First-principles data

- the reaction HCOOH* → HCOO* + H* on Rh(211) precovered with 1.7 (EtCp) per nm², 1.78 nm² cell: r²SCAN+rVV10//rev-vdW-DF2 (remark: not checked against measurements; the slab's lower magnetic state isn't used) ΔE$_{rxn}$ (species adsorbed separately) -1.03 eV
- TiO$_2$ termination of the clean tetragonal SrTiO$_3$(001) surface, etch step *TiF3 + HF(g) → *TiF3-F + H (on 1 O), where F is shared with Ti, Sr and Sr (HF splitting its H-F bond; once the site has reacted with 3 HF), cell area 1.21 nm²: rev-vdW-DF2//r²SCAN+rVV10 (remark: not checked against measurements; other bonds change too; the product isn't quite the equation's) reaction energy with the separated reactants as the zero of energy -1.43 eV
- cyclo[CH(SiCl$_2$)CHCHCHCH]* ⟶ (Cp)* + SiCl$_2$* on Ti$_5$Si$_3$(0001) with mixed Si/Ti termination: optB88-vdW//rev-vdW-DF2 (remark: not checked against measurements; the program warned about an electronic state) ΔE$_{rxn}$ (species adsorbed separately) -1.31 eV
- amorphous GeS2, reaction Ge-S + HCl → Ge-Cl + H-S of one molecule with one Ge-S bond, at one 2.22 Å bond picked as typical, with the attacked Ge bonded to 4 S, and the leaving S to 2 Ge at an angle of 106° to the bond: rev-vdW-DF2 on r²SCAN+rVV10 geometries (remark: the same calculation in r2SCAN+rVV10 missed its lab check on reaction energies; a learned potential made the glass) reaction energy ΔE referenced to the isolated molecule and the bare glass, negative if favorable 0.15 eV
- CH$_3$OH* dissociation into CH$_3$* and OH* on the Hf/N-terminated HfN(100) surface: RPBE//rev-vdW-DF2 (remark: not checked against measurements) ΔE$_{rxn}$ (species adsorbed separately) -2.29 eV
- reaction Zr(CH$_3$)Br$_3$* + H* → ZrBr$_3$* + CH$_4$* on Al-terminated D023-ZrAl$_3$(110): r²SCAN+rVV10//rev-vdW-DF2 (remark: this method puts whole depositions too far uphill) ΔE$_{rxn}$ (species adsorbed separately) 0.44 eV
- the reaction HCHO* → CH2* + O* on Ir(111) precovered with 1.9 (EtCp) per nm², 1.61 nm² cell: optB88-vdW//rev-vdW-DF2 (remark: not checked against measurements; an adsorbed state may be short-lived) ΔE$_{rxn}$ (species adsorbed separately) -0.16 eV
- reaction CH3OH* → CH3* + OH* on Ru(0001) precovered with 1.9 (MeCp) per nm², A = 1.59 nm²: RPBE//rev-vdW-DF2 (remark: not checked against measurements) ΔE$_{rxn}$ (species adsorbed separately) -0.56 eV